Calculated properties

formula; space group; case; theory; remark; result
AgCu2NbSe4; P-42m; Mg on Cu's site; DD-RSH-CAM; further charges may be stable; "(0/-1) charge transition level above the VBM 2.09 eV; (0/-1) charge transition level below the CBM 0.38 eV"
Ag6 Ge1 O8 S1; No. 141; at 300 kelvin; DFT (r2SCAN); -; wavenumber below which modes carry 90% of the heat in a polycrystal with 100 nm grains 183 cm-1
Ba1 In2 Ir1 Zn1; No. 123; 193Ir Mössbauer effect; DFT (r2SCAN); -; "Ir Mössbauer ΔEQ -0.61 mm/s; principal EFG component Vzz at the Ir site -3.93 ×10²¹ V/m²; asymmetry parameter of the electric field gradient at Ir 0.00"
As1 P5; No. 8; H in an interstitial position; hybrid DFT (HSE06); -; "(+1/-1) charge transition level above the VBM 0.46 eV; (+1/-1) charge transition level below the CBM 0.31 eV"
RbEuTiO4; P4/nmm; -; DFT (r2SCAN); -; "energy of cohesion 5.69 eV per atom; density 5.78 g/cm^3"
Ir1 Rh5 V6; No. 12; 193Ir Mössbauer effect; DFT (r2SCAN); -; "Ir Mössbauer ΔEQ 1.11 mm/s; principal EFG component Vzz at the Ir site 6.34 ×10²¹ V/m²; asymmetry parameter of the electric field gradient at Ir 0.94"
Ga8As7P; F-43m; Mn on Ga's site, site 16e at 0.13 0.13 0.13, in the growth that favours it most; r2SCAN with HSE06 band edges; further charges may be stable; "charge-state 0 formation energy (EF at the VB maximum) 1.18 eV; charge-state -1 formation energy (EF at the VB maximum) 1.45 eV"
C2 Ca1 N2 S2; No. 15; at 300 kelvin; DFT (r2SCAN); -; wavenumber below which modes carry 50% of the heat in a polycrystal with 100 nm grains 67 cm-1
Au1 Ca4 Sn3; No. 25; -; DFT (r2SCAN); -; "principal EFG component Vzz at the Au site 14.9 ×10²¹ V/m²; asymmetry parameter of the electric field gradient at Au 0.38; modulus of the gold nuclear quadrupole coupling e²Qq/h 197 MHz; highest Au NQR frequency 101 MHz"
Fe8 V1 Y3; No. 160; -; r2SCAN + spin-orbit coupling; -; "magnetocrystalline anisotropy constant 0.044 MJ/m³; magnetocrystalline anisotropy energy 0.0058 meV per magnetic atom; anisotropy field 0.13 T; magnetic hardness parameter κ 0.28; theoretical limit of the magnetic energy product (BH)_max 75 kJ/m³"
LiInMo3O8; P3m1; O vacancy, site 3d at 0.16 0.84 0.78; r2SCAN with HSE06 band edges; -; "(-1/-2) charge transition level above the VBM 2.55 eV; (-1/-2) charge transition level below the CBM 0.13 eV"
BiTeBr on SnSe2; -; -; HSE06 with a spin-orbit shift; -; "calculated bandgap of SnSe2 1.452 eV; calculated bandgap of BiTeBr 1.226 eV"
Cu1 Ni1 O7 P2; No. 5; at 300 kelvin; r2SCAN+U; -; percent of heat-carrying phonon scattering due to four-phonon processes 31
Mn2 Ti3; No. 123; -; r2SCAN + spin-orbit coupling; -; "magnetocrystalline anisotropy constant -0.041 MJ/m³; magnetocrystalline anisotropy energy -0.0092 meV per magnetic atom"
Ag1 Cs1 O1; No. 139; Ba on the Cs site, at the defect's most favorable μ limit; r2SCAN+rVV10 with HSE06 band edges; further charges may be stable; charge-state +1 formation energy (EF at the VB maximum) -0.68 eV
C4H2KN3O; P21/c; holes; r2SCAN + spin-orbit coupling; The holes are so heavy that they may hop rather than move in bands, which the calculation assumes; "Seebeck coefficient at 600 K and a carrier concentration of 1e+18 cm⁻³ 817 uV/K; Seebeck coefficient at 600 K and a carrier concentration of 1e+19 cm⁻³ 618 uV/K; Seebeck coefficient at 600 K and a carrier concentration of 1e+20 cm⁻³ 419 uV/K; Seebeck coefficient at 600 K and a carrier concentration of 1e+21 cm⁻³ 216 uV/K"